Computed values

Within r2SCAN with spin–orbit coupling, Cd2F7Rb3 (I4/mmm) is found to have a spin-splitting energy ΔE (VB) of 0.00 meV, a linear spin-splitting coefficient for holes of 0.00 eV Å, a spin splitting of the conduction band of 0.00 meV and a CB spin-splitting coefficient α of 0.00 eV Å.

CoCrMg30O32 (P4/mmm) was studied in r2SCAN+U, where its net magnetization equals 0.098 T.

HfO6PuSr2 (C2/m) was studied in r2SCAN+U, where its first-neighbor distance r(Hf–O) equals 2.08 Å, its first-neighbor distance r(Pu–O) equals 2.22 Å and its first-neighbor distance r(Sr–O) equals 2.52 Å.

Tl3O(OH) (C2/m) was studied in r2SCAN+rVV10, where its average volume of thallium atoms by Bader partitioning equals 29.9 Å3, its average volume of oxygen atoms by Bader partitioning equals 15.5 Å3 and its average volume of hydrogen atoms by Bader partitioning equals 2.9 Å3.

Within r2SCAN+U, Sc2V2O7 (Fd-3m) is found to have a V atomic magnetic moment μ(V) of 0.82 μB.

Within r²SCAN, Ni5Pt4Ru (P4/mmm) is found to have a Ru atomic magnetic moment μ(Ru) of -0.12 μB.

YRhGe3 (P2/m) was studied in r²SCAN, where its cell volume per atom equals 19 A^3/atom.

Within r2SCAN+U+rVV10, Cl3FeK (C2/m) is found to have a first-neighbor distance r(Fe–Cl) of 2.27 Å and a first-neighbor distance r(K–Cl) of 3.15 Å.

Within HSE06, LaBi3V4O16 (C222) is found to have a calculated bandgap energy of 4.0 eV.

V3MoMn4 (Pmmm) was studied in r²SCAN, where its resistivity × MFP, worst axis equals 12.5 ×10⁻¹⁶ Ω m² and its spin polarization of the current equals 29 %.

Within r²SCAN, V8Mn (I4/mmm) is found to have a reflectance at a wavelength of 450 nm of 53 %, a reflectance at a wavelength of 550 nm of 57 %, a reflectance at a wavelength of 633 nm of 58 % and a reflectance at a wavelength of 650 nm of 58 %.

Within r2SCAN+rVV10, C14H15ClN2 (P21) is found to have a first-neighbor distance r(H–N) of 1.02 Å, a first-neighbor distance r(C–H) of 1.08 Å, a first-neighbor distance r(C–N) of 1.15 Å, a smallest carbon–carbon separation d_min of 1.38 Å and a first-neighbor distance r(C–Cl) of 1.74 Å.